DFT results

r²SCAN predicts that monoclinic Cr2Ta2C3 [No. 12] has a mean atomic volume of 11.1 A^3/atom. r²SCAN predicts that LaMg5Ni2 [Immm] has a ρ_calc of 3.79 g/cm^3, an energy above the convex hull of competing phases of 39 meV per atom, a cohesion energy of 2.84 eV/atom and a N(E_F) of 0.63 per eV per atom. r²SCAN gives orthorhombic HfAsTe [No. 71] an incompressibility of 85 GPa. r2SCAN+U predicts that the monoclinic VTi2O5(100) surface [No. 15] (on: cation) has a H2O adsorption energy (ΔE_ads) at a cationic metal or metalloid center of -1.25 eV, a NH3 adsorption energy (ΔE_ads) at a cationic metal or metalloid center of -1.18 eV and an E_ads(H2O) − E_ads(NH3) on a metal or metalloid ion of -0.07 eV. r²SCAN predicts that the orthorhombic Pd4Hf3P3(001) surface [No. 62] (remark: on (001), next to Pd) has a r2SCAN H2S* dissociation barrier of 0.11 eV and a r2SCAN TS energy for H2S dissociation relative to the gas-phase molecule and clean surface of -0.95 eV. r²SCAN predicts that hexagonal Cr2LiB6 [No. 191] has a mean atomic volume of 7.8 A^3/atom. r2SCAN+U predicts that triclinic Ti2MnPr2NaO9 [No. 1] has a shear elastic modulus of 80 GPa and a Young's modulus of elasticity of 205 GPa. r²SCAN predicts that Hf5C4N [Immm] has a mean atomic volume of 12.3 A^3/atom.